{"compound": "KTlTeSe4", "space_group": "Cm", "system": "neutral Vac_Te, 28-atom cell, from the pure elements", "method": "HSE", "remark": "doubtful: it includes the strain energy of another functional's geometry", "defect formation enthalpy ΔHf [eV]": 1.68}
{"compound": "SrNi2F6", "space_group": "C2/m", "method": "GGA-PBEsol", "V/N [Å³/atom]": 13.7}
{"compound": "Hf2Ge", "space_group": "I4/mcm", "method": "rMS-RPBEl", "average DOS within approximately ±0.4 eV of the Fermi level [states/eV per atom]": 0.463}
{"compound": "ScZr3Zn8", "space_group": "P3m1", "system": "Mg_Zr (next to 12 Zn and 4 Zr), 1 in 9", "method": "HSE", "average DOS within approximately ±0.4 eV of the Fermi level [states/eV per atom]": 0.643}
{"compound": "WTiO4 (110) surface", "space_group": "Pmc21", "system": "3.6 Å film", "method": "r²SCAN", "E_surf [J/m^2]": 0.47}
{"compound": "rhombohedral LaAlO3", "space_group": "R-3c", "system": "V substituting for La, 1 in 8", "method": "GGA-PBEsol", "unit-cell edge length a [Å]": 5.328, "lattice parameter c [Å]": 13.11, "volume change per atom [%]": -0.508}
{"compound": "TiTaMoIr", "space_group": "F-43m", "method": "GGA-PBEsol", "V/N [Å³/atom]": 15.4}
{"compound": "SrLa2Ni9", "space_group": "R-3m", "system": "neutral Sr_La, 36-atom cell, from the pure elements", "method": "BEEF-vdW", "remark": "doubtful: it includes the strain energy of another functional's geometry", "defect formation enthalpy ΔHf [eV]": 1.18}